## WRu3Al2 in P4/mmm, +2% biaxial strain in the (100) plane, other dimensions held
DFT-PBEsol results
remark: without LO-TO splitting
highest-frequency Γ mode without LO–TO splitting: 333 cm^-1

## orthorhombic Sr2Mg2SeS3 in Pmm2
optB88-vdW results
harmonic mean of the directional hole effective masses: 0.579 m0